Computed values

With a constant relaxation time in r2SCAN with spin-orbit coupling, we obtain for Br₃CaGaTe (P3m1) (temperature: 300, doping: 19) a Seebeck coefficient with 10¹⁹ electrons per cm³ at 300 K from the bands alone of -325 μV/K and a Seebeck coefficient with 10¹⁹ holes per cm³ at 300 K from the bands alone of 236 μV/K. Calculations on BeN₄P₂ (I4̄) (temperature: 300, doping: 19) with a constant relaxation time in r2SCAN yield a Seebeck coefficient with 10¹⁹ electrons per cm³ at 300 K from the bands alone of -193 μV/K and a Seebeck coefficient with 10¹⁹ holes per cm³ at 300 K from the bands alone of 561 μV/K. With Boltzmann transport at a constant relaxation time (r2SCAN's bands fitted to HSE06's, with spin-orbit coupling), we obtain for Ag3NbS4 (P-43m) (temperature: 300, bands: hse06, doping: 19) a Seebeck coefficient with 10¹⁹ electrons per cm³ at 300 K from the bands alone of -433 μV/K, a conductivity mass with 10¹⁹ electrons per cm³ at 300 K of 1.47 mₑ, a complexity factor with 10¹⁹ electrons per cm³ at 300 K of 2.7, a peak power factor with electrons at 300 K for 10 fs of 13.5 μW/(cm K²), a peak power factor with electrons at 300 K for 10 fs along the best axis of 13.5 μW/(cm K²) and a ratio of the best axis's peak power factor with electrons at 300 K to the worst axis's at that doping of 1.0. Calculations on BiLiTe₂ (R3̄m) (temperature: 300, doping: 19) with a constant relaxation time in r2SCAN yield a Seebeck coefficient with 10¹⁹ electrons per cm³ at 300 K from the bands alone of -321 μV/K and a Seebeck coefficient with 10¹⁹ holes per cm³ at 300 K from the bands alone of 392 μV/K. Calculations on HgMgO₂ (R3̄m) (temperature: 300, bands: hse06, doping: 19) with Boltzmann transport at a constant relaxation time (r2SCAN's bands fitted to HSE06's, with spin-orbit coupling) yield a Seebeck coefficient with 10¹⁹ electrons per cm³ at 300 K from the bands alone of -374 μV/K, a conductivity mass with 10¹⁹ electrons per cm³ at 300 K of 0.45 mₑ, a complexity factor with 10¹⁹ electrons per cm³ at 300 K of 8.3, a peak power factor with electrons at 300 K for 10 fs of 21.2 μW/(cm K²), a peak power factor with electrons at 300 K for 10 fs along the best axis of 29.0 μW/(cm K²) and a ratio of the best axis's peak power factor with electrons at 300 K to the worst axis's at that doping of 5.2. With a constant relaxation time in r2SCAN, we obtain for LiN₂P (I4̄2d) (temperature: 300, doping: 19) a Seebeck coefficient with 10¹⁹ electrons per cm³ at 300 K from the bands alone of -201 μV/K and a Seebeck coefficient with 10¹⁹ holes per cm³ at 300 K from the bands alone of 455 μV/K. With Boltzmann transport at a constant relaxation time (r2SCAN's bands fitted to HSE06's, with spin-orbit coupling), we obtain for Bi₂I₂Mg (R3̄m) (temperature: 300, bands: hse06, doping: 19) a Seebeck coefficient with 10¹⁹ electrons per cm³ at 300 K from the bands alone of -176 μV/K, a conductivity mass with 10¹⁹ electrons per cm³ at 300 K of 0.18 mₑ, a complexity factor with 10¹⁹ electrons per cm³ at 300 K of 2.9, a peak power factor with electrons at 300 K for 10 fs of 32.3 μW/(cm K²), a peak power factor with electrons at 300 K for 10 fs along the best axis of 41.9 μW/(cm K²) and a ratio of the best axis's peak power factor with electrons at 300 K to the worst axis's at that doping of 3.3. With a constant relaxation time in r2SCAN, we obtain for KLiS (P4/nmm) (temperature: 300, doping: 19) a Seebeck coefficient with 10¹⁹ electrons per cm³ at 300 K from the bands alone of -181 μV/K and a Seebeck coefficient with 10¹⁹ holes per cm³ at 300 K from the bands alone of 475 μV/K. Calculations on I₂Pt (C2/m) (temperature: 300, doping: 19) with a constant relaxation time in r2SCAN with spin-orbit coupling yield a Seebeck coefficient with 10¹⁹ electrons per cm³ at 300 K from the bands alone of -356 μV/K and a Seebeck coefficient with 10¹⁹ holes per cm³ at 300 K from the bands alone of 354 μV/K.